{"formula": "α-quartz SiO2", "case": "Li_i–Al_Si, charge +1, spin 1/2, about C1 symmetry, nucleus: Si with 4 O at 1.59 to 1.69 Å, 1.69 Å from the atom with the most spin", "xc": "DD-PBE0 on HSE06 geometries", "remark": "HSE06, which gave the structure, may spread the hole too far", "site spin magnetisation (Voronoi-cell integration) [electrons]": -0.012}
{"formula": "amorphous InGaZnO_x (In/Ga/Zn molar ratio 2/3/1)", "case": "O atom (bonded to 3 In and 1 Zn at 2.04 to 2.20 Å), non-defective cell, melt-quench realization 7", "xc": "r2SCAN", "remark": "such values missed their lab check; a learned potential made the glass; the sign means little, as η is near 1", "¹⁷O quadrupolar coupling constant C_Q [MHz]": -1.92, "EFG tensor asymmetry": 0.92}
{"formula": "amorphous InGaZnO_x (In/Ga/Zn molar ratio 1/2/1)", "case": "O atom (bonded to 1 In and 2 Ga; 3.57 Å from the defect) at an O vacancy (charge +2; the missing O was bonded to 1 In, 1 Ga and 1 Zn; nearest metals Zn at 2.4 Å, Ga at 2.8 Å, In at 2.9 Å, Ga at 3.1 Å and Ga at 3.2 Å)", "xc": "r2SCAN", "remark": "not checked against measurements; a learned potential made the glass; without the cell's charged background, about 0.2 eV higher per unit of positive charge; with the core hole its sign may differ", "initial-state chemical shift of the O 1s binding energy from its mean in the defect-free film [eV]": 0.03, "change in the atom's initial-state O 1s binding energy on introducing the defect [eV]": 0.02}
{"formula": "substitutional F at the O site in a-InGaZnO with In:Ga:Zn = 1:4:1", "case": "O site originally coordinated by two Ga at 1.81 and 1.87 Å and one Zn at 1.94 Å", "xc": "HISS", "remark": "a learned potential made the glass; not checked against measurements; one site in one model", "Fermi level, counted upwards from the conduction band minimum, at which the ion takes two electrons and parts into a neutral O vacancy and a distant ion (charge +1) [eV]": -0.18}